DFT results

| compound | space group | case | theory | remark | result |
|---|---|---|---|---|---|
| Ge7C | P-43m | +1.6% biaxial strain in the (111) plane | TPSS | - | electronic DOS in a window of about ±0.2 eV centered on the Fermi energy 0.090 states/eV per atom |
| Ti3MoCo2Si3 | Amm2 | - | HSEsol+SOC | - | electronic DOS in a window of about ±0.2 eV centered on the Fermi energy 0.373 states/eV per atom |
| Au | - | +1.5% biaxial strain in the (111) plane, other dimensions held | HSEsol | - | electronic DOS in a window of about ±0.2 eV centered on the Fermi energy 0.238 states/eV per atom; mean Fermi velocity ⟨v_F⟩ 16.33 10⁵ m/s |
| In8Al | I4/mmm | - | GGA-PBEsol | doubtful | electronic DOS in a window of about ±0.2 eV centered on the Fermi energy 0.489 states/eV per atom |
| Ag2Zn3Tl3 | R32 | - | vdW-DF-cx | - | electronic DOS in a window of about ±0.2 eV centered on the Fermi energy 0.361 states/eV per atom |
| Pt2NiCuAl6 | P3m1 | - | GGA-PBEsol | - | electronic DOS in a window of about ±0.2 eV centered on the Fermi energy 0.198 states/eV per atom |
| ScTa2Ga4 | I4/mmm | - | v2-sregTM | - | electronic DOS in a window of about ±0.2 eV centered on the Fermi energy 0.379 states/eV per atom |
| SnBiS | C2/m | at 3 GPa | vdW-DF-cx | - | electronic DOS in a window of about ±0.2 eV centered on the Fermi energy 0.237 states/eV per atom |
| Ni2AuSn | F-43m | - | LAK | - | electronic DOS in a window of about ±0.2 eV centered on the Fermi energy 0.582 states/eV per atom; mean Fermi velocity ⟨v_F⟩ 6.190 10⁵ m/s |
| Pu2Co | P-62m | - | SOGGA | - | electronic DOS in a window of about ±0.2 eV centered on the Fermi energy 3.395 states/eV per atom; spin polarization P close to the Fermi level 69.89 %; maximum local spin moment 5.128 μB |
| AgSe | I4/m | - | WC | - | electronic DOS in a window of about ±0.2 eV centered on the Fermi energy 0.340 states/eV per atom |
| NiZn2Cu4 | R3m | - | HSE | - | electronic DOS in a window of about ±0.2 eV centered on the Fermi energy 0.289 states/eV per atom |
| Pd3Al | Fm-3m | - | rSCAN | - | electronic DOS in a window of about ±0.2 eV centered on the Fermi energy 0.361 states/eV per atom; mean Fermi velocity ⟨v_F⟩ 6.677 10⁵ m/s |
| Hf4MnPd3 | P4/mmm | on the lattice of Ti4MnPd3 | r2SCAN+rVV10 | - | electronic DOS in a window of about ±0.2 eV centered on the Fermi energy 0.678 states/eV per atom |
| Ag3Ru4 | R-3m | +2% biaxial strain in the (0001) plane, other dimensions held | r²SCAN | - | electronic DOS in a window of about ±0.2 eV centered on the Fermi energy 0.953 states/eV per atom; strain energy 17.21 meV per atom; average of the two in-plane principal stresses (tension taken as positive) 9.034 GPa |
| Tl2RhF6 | Fm-3m | -3% uniaxial strain along [110] | GGA-PBEsol | - | electronic DOS in a window of about ±0.2 eV centered on the Fermi energy 0.762 states/eV per atom; spin polarization P close to the Fermi level -88.26 %; maximum local spin moment 0.521 μB; strain energy 0.848 meV per atom; σ (uniaxial, tension positive) -0.599 GPa |
| CaPdCuGa2 | I-4m2 | at 2.5 GPa | GGA-PBEsol | doubtful: it relaxed to a cell whose proportions differ from the given one's by over 8% | electronic DOS in a window of about ±0.2 eV centered on the Fermi energy 0.507 states/eV per atom |
| WMoIr2Co4 | Amm2 | +1% biaxial strain in the (001) plane | MGGAC | - | electronic DOS in a window of about ±0.2 eV centered on the Fermi energy 0.496 states/eV per atom; spin polarization P close to the Fermi level 30.06 %; maximum local spin moment 1.380 μB |
| Mn3Fe2Co2 | R3m | - | r2SCAN+rVV10 | - | electronic DOS in a window of about ±0.2 eV centered on the Fermi energy 1.416 states/eV per atom |
| NbRu2Fe | P4/mmm | - | rVV10 | - | electronic DOS in a window of about ±0.2 eV centered on the Fermi energy 0.792 states/eV per atom; mean Fermi velocity ⟨v_F⟩ 2.989 10⁵ m/s; spin polarization P close to the Fermi level -44.16 %; isotropic shear modulus μ (Hill approximation) 86.79 GPa; Young's modulus (Voigt–Reuss–Hill average) 229.6 GPa; c11 315.3 GPa |
| Ca2CdPt4Ge3 | P-4m2 | - | r²SCAN | - | electronic DOS in a window of about ±0.2 eV centered on the Fermi energy 0.473 states/eV per atom |
| Cu3Ag | Pm-3m | on the lattice of Pt3Ag | HSE | - | electronic DOS in a window of about ±0.2 eV centered on the Fermi energy 0.290 states/eV per atom; mean Fermi velocity ⟨v_F⟩ 11.56 10⁵ m/s |
| ordered TiIn0.5Al0.5 | P4/mmm | -0.8% biaxial strain in the (100) plane | vdW-DF3-opt2 | - | electronic DOS in a window of about ±0.2 eV centered on the Fermi energy 0.834 states/eV per atom; mean Fermi velocity ⟨v_F⟩ 3.067 10⁵ m/s |
| 1T-MoS2 | P-3m1 | - | DFT-LDA | - | electronic DOS in a window of about ±0.2 eV centered on the Fermi energy 0.429 states/eV per atom; mean Fermi velocity ⟨v_F⟩ 3.821 10⁵ m/s |
| Ta2Ir3Co3 | P-6m2 | - | r²SCAN | - | electronic DOS in a window of about ±0.2 eV centered on the Fermi energy 0.683 states/eV per atom |
| Nb5Te2 | I4/mmm | +1% biaxial strain in the (001) plane | rev-vdW-DF2 | - | electronic DOS in a window of about ±0.2 eV centered on the Fermi energy 0.869 states/eV per atom; average of the two in-plane principal stresses (tension taken as positive) 2.354 GPa |
| Ti2GeN | P63/mmc | +2.25% shear strain between [0001] and [1-100] | r²SCAN | - | electronic DOS in a window of about ±0.2 eV centered on the Fermi energy 0.505 states/eV per atom; strain energy 2.644 meV per atom; shear stress component 2.926 GPa |
| Ge3Si3C2 | Pmm2 | - | WC | - | electronic DOS in a window of about ±0.2 eV centered on the Fermi energy 0.048 states/eV per atom |
| VHfTaTe6 | R3 | - | v2-sregTM | - | electronic DOS in a window of about ±0.2 eV centered on the Fermi energy 0.460 states/eV per atom; spin polarization P close to the Fermi level 22.77 %; maximum local spin moment 1.744 μB |
| ordered LaAs0.8Sb0.2 | Immm | - | MS-PBEl | - | electronic DOS in a window of about ±0.2 eV centered on the Fermi energy 0.085 states/eV per atom |
| Ta2WMo6 | C2/m | -2% uniaxial strain along [001] | HSE | - | electronic DOS in a window of about ±0.2 eV centered on the Fermi energy 0.382 states/eV per atom; strain energy 6.498 meV per atom; σ (uniaxial, tension positive) -6.643 GPa |
| TaNi3 | Pmmn | - | MS1 | - | electronic DOS in a window of about ±0.2 eV centered on the Fermi energy 0.600 states/eV per atom |